Computed values

amorphous In-Zn mixed oxide with a molar In-to-Zn ratio of 1:2, In atom (neighbours O at 2.08, 2.08, 2.09, 2.15 and 2.35 Å; nearest metal Zn at 3.10 Å; 4.42 Å from the defect) at an O vacancy (charge +1; the missing O was bonded to 4 In; nearest metals In at 1.9 Å, In at 2.1 Å, In at 2.5 Å, Zn at 2.9 Å and In at 2.9 Å) by LAK on r2SCAN geometries (remark: a learned potential made the glass; it may ionize in a larger cell; this form is never the stable one in HSE06) → N_s↑ − N_s↓ in the atom's PAW sphere 0.001 electrons, p-projected spin density integrated over the atomic PAW sphere 0.000 electrons, atomic d spin population ρ_d within the PAW radius 0.000 electrons